At the DFT (r2SCAN) level, an O atom (bonded to 1 In, 1 Ga and 2 Zn at 1.98 to 2.22 Å) in a-InGaZnO4 cooled at a rate of 3 × 10¹² K/s (no defects, quench #7) (remark: such values missed their lab check; a learned potential made the glass) shows a ¹⁷O QCC (C_Q) of 2.35 MHz and a η (EFG) of 0.10.